Computed values

r2SCAN+rVV10 predicts that W(NtBu)2(NMe2)2 adsorbed on Si(100)-(2×1), with one F on each dimer atom (coverage 0.42 per nm², intact) (remark: at best metastable, as a reacted form is lower in r2SCAN+rVV10) has a deformation energy of the surface of 2.09 eV, an adsorbate deformation energy of 1.05 eV, an E_int between the deformed adsorbate and surface of -4.14 eV and an Ec^nl contribution to E_ads of -0.82 eV.